r2SCAN predicts that a Pb/In₂AsP(110) stack has a γ_int of 0.55 J/m^2. r2SCAN gives a RhO₂/β-Ga₂O₃(2̄01) stack a γ_int of 1.30 J/m^2.